First-principles data

| formula | system | functional | remark | saddle-point energy with respect to the gaseous reactant [eV] |
|---|---|---|---|---|
| dissociation of adsorbed O2 into 2 O adatoms on Ir(211) at a Cp coverage of 1.6 nm⁻² | supercell area of 1.82 nm² | rev-vdW-DF2 | this method missed its lab check on clean surfaces' barriers; any barrier to entering the layer is left out | -2.60 |
| reaction chd* → cyclo[CH2CHCHCHCHCH]* + H* on Ru(0001) precovered with 1.3 hfac per nm² | 1.59 nm² cell, chd: 1,3-cyclohexadiene, hfac: hexafluoroacetylacetonate | rev-vdW-DF2 | this method missed its lab check on clean surfaces' barriers; any barrier to entering the layer is left out | -2.70 |
| reaction Si2Cl6* → 2 SiCl3* on Si-terminated TaSi2(10-12) precovered with 17.7 Ta per nm² | supercell area of 1.53 nm² | r2SCAN+rVV10//rev-vdW-DF2 | the same calculation in rev-vdW-DF2 missed its lab check on clean surfaces' barriers; the layer has a lower arrangement that the search missed; only an estimate, as no saddle converged; a reactant or product has no intact minimum | -1.61 |
| reaction SiH3CH3* → SiH2CH3* + H* on Si-terminated Mo3Si(110) precovered with 7.4 CH3 per nm² | supercell area of 1.35 nm² | r2SCAN+rVV10//rev-vdW-DF2 | the same calculation in rev-vdW-DF2 missed its lab check on clean surfaces' barriers; the layer has a lower arrangement that the search missed; the layer rearranges into a higher form than its reference, and a lower one may exist; any barrier to entering the layer is left out | -0.17 |
| reaction TaCl5* → TaCl4* + Cl* on Al-terminated Al3Ta(110) precovered with 7.2 Cl per nm² | supercell area of 1.4 nm² | RPBE//rev-vdW-DF2 | the barrier may be far too high, as the path may not begin at the reactant's lowest pose; the surface itself rearranges; counts from the reactant's rearranged layer; may include a further rebuilding of the surface; DFT didn't follow the whole path | 2.58 |
| the reaction Al(CH3)2Cl* → Al(CH3)2* + Cl* on Al-terminated γ-TiAl(110) precovered with 7.3 Br per nm² | 1.37 nm² cell | rev-vdW-DF2 | this method missed its lab check on clean surfaces' barriers; the layer has a lower arrangement that the search missed; the surface itself rearranges; may include a further rebuilding of the surface; any barrier to entering the layer is left out | -0.66 |
| the reaction Si3H8* → SiH3SiH2SiH2* + H* on Si-terminated MnP-type RhSi(011) (axes b < a < c) precovered with 4.4 PF3 per nm² | 1.58 nm² cell | RPBE//rev-vdW-DF2 | the saddle has no imaginary mode on a rigid slab; any barrier to entering the layer is left out | 0.97 |
| the reaction H2O* → OH* + H* on Rh(211) precovered with 1.7 (MeCp) per nm² | 1.78 nm² cell | r2SCAN+rVV10//rev-vdW-DF2 | the same calculation in rev-vdW-DF2 missed its lab check on clean surfaces' barriers; the layer has a lower arrangement that the search missed; counts from the reactant's rearranged layer; any barrier to entering the layer is left out; the slab's lower magnetic state isn't used | -0.03 |
| bond scission CH3CH2I(a) → CH2CH2I(a) + H(a) on Mo(110) with an ethylbenzene adlayer of 1.7 molecules/nm² | 1.75 nm² cell, PhEt: ethylbenzene | r2SCAN+rVV10//rev-vdW-DF2 | the same calculation in rev-vdW-DF2 missed its lab check on clean surfaces' barriers; the layer rearranges into a higher form than its reference, and a lower one may exist; the search may have missed a lower arrangement of the layer; any barrier to entering the layer is left out; the saddle is mainly another motion than the bond's breaking; a reactant or product has no intact minimum; further bonds break past the saddle | -1.15 |
| Ti(CH3)Cl3* → Ti(CH2)Cl3* + H* on Si-terminated C54-TiSi2(111) with 5.9 I/nm² preadsorbed | supercell area of 1.36 nm² | rev-vdW-DF2 | this method missed its lab check on clean surfaces' barriers; the layer has a lower arrangement that the search missed; the surface itself rearranges | 1.31 |
| reaction Ni(dmap)2* → Ni(CH3N(CH3)CH2C(CH3)O)(dmap)* + H* on Al/Ni-terminated NiAl(110) precovered with 4.9 Al(CH3) per nm² | 1.64 nm² cell, dmap: 1-dimethylamino-2-propoxide | rev-vdW-DF2 | this method missed its lab check on clean surfaces' barriers; the barrier may be too high, as the path starts above the reactants' lowest state; any barrier to entering the layer is left out | 0.07 |
| SiBr4(a) → SiBr3(a) + Br(a) on the Si-terminated (110) face of Mo5Si3 | - | RPBE//rev-vdW-DF2 | - | 0.77 |